Simulation summary

LC-ωPBE-D3(BJ)/SMD//B3LYP-D4 gives the aqueous cleavage of the Si-N bond of Si(NH2)2(OH)-NHSiH3 (a cluster model of silicon nitride) by HF with HCl (3 further explicit waters, etchant at 1 mol/L, its parts already together, associative path) (remark: this method missed its lab check; the change with temperature is unreliable; probably overstates the barrier, as another protonated group would leave first; ωB97M-V's Si-N barriers are far below those from measured etch rates) a common logarithm of the transition-state theory (TST) rate per bond per second with 1 molar pre-associated etchant at 80 °C of 6.5.

PBEsol ΔSCF on r2SCAN geometries gives an oxygen–yttrium divacancy (VO–VY) in cubic yttrium(III) oxide (charge -1, on the Y site with 6 O at 2.25 to 2.33 Å, atom: Y with 5 O at 2.14 to 2.28 Å, 2.5 Å from the defect) (remark: such values missed their lab check, which had only other elements) an Y 3d XPS chemical shift vs. the equivalent site in the defect-free crystal of 0.16 eV and an Y 3d XPS chemical shift vs. the mean of all yttrium sites in the defect-free crystal of 0.13 eV.

ωB97M-V//ωB97X-D3(BJ) predicts that gaseous RuHCl (name: chlorohydridoruthenium) (remark: a ground state's spin is unsure) has a Ru 4d contribution to the hole orbital after ionisation without geometry relaxation of 100 % and a root-mean-square (RMS) radius of the orbital from which the electron is removed in vertical ionization of 1.0 Å.

DFT-r2SCAN gives a B–vacancy defect pair (BGa–VGa) in cubic gallium monoarsenide (charge -3, atom: Ga with 4 As at 2.42 to 2.49 Å, 3.9 Å from the defect) a Ga Bader charge q (ground state) of 0.62 e and a Bader charge difference Δq of Ga (defective minus pristine crystal) of -0.05 e.

r2SCAN+rVV10//rev-vdW-DF2 gives SiHF$_{2}$ on the Si-terminated IrSi(011) surface (axes b < a < c) (remark: the same calculation in rev-vdW-DF2 missed its lab check) a formation energy relative to HF(g), SiH$_{4}$(g) and H$_{2}$(g) of -4.42 eV.

RPBE//rev-vdW-DF2 gives TiH(NH$_{2}$)F on the N/Ti-terminated (100) surface of TiN (remark: the same calculation in rev-vdW-DF2 missed its lab check) an energy of formation from Ti(s), HF(g), NH$_{3}$(g) and H$_{2}$(g) of -2.37 eV.

LAK on r2SCAN geometries gives an In atom (bonded to 5 O; 3.48 Å from the defect) at an O vacancy (charge +2; the missing O was bonded to 2 In and 1 Ga; nearest metals In at 2.5 Å, In at 2.6 Å, Ga at 2.9 Å, Ga at 3.1 Å and In at 3.5 Å) in a-In-Ga-O (cation ratio In:Ga = 3:1) (remark: such values missed their lab check, which had only other elements; a learned potential made the glass; the sign means little, as η is near 1) an indium-115 quadrupolar coupling C_Q of -368 MHz.

HSE06 on r2SCAN+rVV10 geometries gives polar orthorhombic (Pca21) Hf$_{0.5}$Zr$_{0.5}$O$_{2}$ with In on 3.12% of the cation sites and Ta on 3.12% of the cation sites (stress-free, one quasi-random Hf15Zr15InTaO64 cell) (remark: not checked against measurements) a calculated VBM–CBM gap (counting any defect levels) of 5.34 eV.